GeSi5C6 [P3m1] by GLLB-SC -> computed band gap 3.03 eV
α-gallium oxide, +2.4% axial strain in the [0001] direction by PBEsol -> computed band gap 2.07 eV [experiment: unstrained Ga2O3 (α, corundum, R-3c): band gap 5.1 eV]